DFT results

* free-standing (010) slab of monoclinic (P21/c) HfO2 with 6 cation layers, 1 HF(ads) per side per cell, cell area 26 Å²: one-shot HSE06 on r2SCAN+rVV10 orbitals and geometries (remark: not checked against measurements; sensitive to the arrangement of H; the k-mesh can miss a band edge) average ionization potential of the two surfaces 8.65 eV, electron affinity averaged over both surfaces 2.67 eV, calculated band gap Eg (counting any surface states) 5.98 eV
* free-standing (010) slab of monoclinic (P21/c) ZrO2 with 6 cation layers, 2 HF(ads) per side per cell, cell area 27 Å²: HSE06 on r2SCAN+rVV10 geometries (remark: not checked against measurements; sensitive to the arrangement of H; the k-mesh can miss a band edge) average ionization potential of the two surfaces 8.47 eV, electron affinity averaged over both surfaces 3.07 eV, calculated band gap Eg (counting any surface states) 5.40 eV